First-principles data

With r2SCAN, we obtain for B2 IrAl [Pm-3m] a G of 131 GPa and an elastic modulus (E) of 335 GPa.

Calculations on K2ZnSnTe4 [I-42m] with r2SCAN+rVV10 yield a G of 14 GPa and an elastic modulus (E) of 35 GPa.

With r2SCAN, we obtain for Ca₃Lu₄O₉ [R3, no. 146] a G of 54 GPa and an elastic modulus (E) of 143 GPa.

Calculations on Bi₄Ce₃Pt₃ [I4̄3d, no. 220] (spin-paired calculation) with r2SCAN yield a G of 40.8 GPa and an elastic modulus (E) of 107 GPa.

Calculations on In₄Ni₃ [C2/m, no. 12] with r2SCAN yield a G of 34 GPa and an elastic modulus (E) of 90 GPa.

With r2SCAN+D4, we obtain for Bi2Se [P-3m1] a G of 18 GPa and an elastic modulus (E) of 46 GPa.

With r2SCAN+U, we obtain for MgO₄Ti₂ [Cc, no. 9] a G of 76 GPa and an elastic modulus (E) of 197 GPa.

With r2SCAN, we obtain for Cu₂GeSeTe₂ [Imm2, no. 44] a G of 26 GPa and an elastic modulus (E) of 67 GPa.